non-crystalline In–Ga–Zn oxide with [In]:[Ga]:[Zn] = 4:1:1, O atom (of a hydroxyl; neighbours In at 2.16 Å (which has 6 O), In at 2.23 Å (5 O), In at 2.51 Å (6 O); H at 0.988 Å; 0.99 Å from the defect) at interstitial H (charge +1; as a hydroxyl; nearest metals Ga at 2.6 Å, In at 2.6 Å, In at 2.8 Å, In at 3.0 Å and In at 3.3 Å); HSE06 on r2SCAN geometries (remark: such values missed their lab check; a learned potential made the glass; the structure isn't a minimum in HSE06; includes a lasting rearrangement of the glass; the sign means little, as η is near 1); ¹⁷O NMR quadrupolar coupling parameter C_Q: -4.93 MHz; asymmetry parameter of the nuclear quadrupole interaction: 0.90
a-InGaO (In:Ga = 2:1), O atom (bonded to 4 In; 3.70 Å from the defect) at an O vacancy holding two H (charge +2; as one H on metal and a hydroxyl; the missing O was bonded to 2 In and 1 Ga; nearest metals Ga at 1.9 Å, In at 2.2 Å, In at 2.2 Å, In at 3.4 Å and In at 3.7 Å); LAK on r2SCAN geometries (remark: such values missed their lab check; a learned potential made the glass); ¹⁷O NMR quadrupolar coupling parameter C_Q: 2.54 MHz
amorphous In-Ga oxide (In:Ga = 3:1), O atom (bonded to 2 In and 1 Ga at 1.90 to 2.18 Å) (the higher in coupling of 2 such), defect-free, quenched sample 8; DFT (r2SCAN) (remark: such values missed their lab check; a learned potential made the glass); ¹⁷O NMR quadrupolar coupling parameter C_Q: 4.80 MHz; asymmetry parameter of the nuclear quadrupole interaction: 0.67
amorphous Ga-Zn oxide (Ga:Zn = 1:1), O atom (bonded to 3 Ga; 2.97 Å from the defect) at an O vacancy holding one H (charge +1; as H on metal; the missing O was bonded to 1 Ga and 2 Zn; nearest metals Zn at 1.6 Å, Zn at 1.9 Å, Ga at 2.8 Å, Ga at 3.2 Å and Ga at 3.4 Å); DFT (r2SCAN) (remark: such values missed their lab check; a learned potential made the glass; includes a lasting rearrangement of the glass); ¹⁷O NMR quadrupolar coupling parameter C_Q: 4.79 MHz; asymmetry parameter of the nuclear quadrupole interaction: 0.35
a-InZnO (In:Zn = 1:2), O atom (bonded to 1 In and 3 Zn; 2.88 Å from the defect) at an O vacancy holding one H (charge +1; as H on metal; the missing O was bonded to 1 In and 3 Zn; nearest metals Zn at 1.9 Å, Zn at 1.9 Å, In at 2.4 Å, Zn at 2.8 Å and In at 3.0 Å); DFT (r2SCAN) (remark: such values missed their lab check; a learned potential made the glass; includes a lasting rearrangement of the glass); ¹⁷O NMR quadrupolar coupling parameter C_Q: -0.75 MHz; asymmetry parameter of the nuclear quadrupole interaction: 0.81
non-crystalline In–Ga–Zn oxide with [In]:[Ga]:[Zn] = 3:1:1, O atom (bonded to 4 In at 2.18 to 2.26 Å), pristine structure from quench run 7; DFT (r2SCAN) (remark: such values missed their lab check; a learned potential made the glass; the sign means little, as η is near 1); ¹⁷O NMR quadrupolar coupling parameter C_Q: 2.05 MHz; asymmetry parameter of the nuclear quadrupole interaction: 0.95
a-InGaO (In:Ga = 1:5), O atom (bonded to 1 In and 2 Ga; 2.66 Å from the defect) at an O vacancy (charge 0; the missing O was bonded to 3 Ga; nearest metals Ga at 1.5 Å, Ga at 1.7 Å, Ga at 1.9 Å, Ga at 3.6 Å and Ga at 3.6 Å); DFT (r2SCAN) (remark: such values missed their lab check; a learned potential made the glass); ¹⁷O NMR quadrupolar coupling parameter C_Q: -5.95 MHz; asymmetry parameter of the nuclear quadrupole interaction: 0.53
amorphous In-Ga-Zn oxide (In:Ga:Zn = 1:1:4), O atom (bonded to 4 Zn; 3.40 Å from the defect) at interstitial H (charge -1; as a hydroxyl; nearest metals Zn at 2.3 Å, Zn at 2.7 Å, Zn at 2.7 Å, Ga at 2.8 Å and In at 2.8 Å); LAK on r2SCAN geometries (remark: such values missed their lab check; a learned potential made the glass; metals trap two of the electrons, and in HSE06 such forms are almost never as stable as charge +1; includes a lasting rearrangement of the glass); ¹⁷O NMR quadrupolar coupling parameter C_Q: 1.88 MHz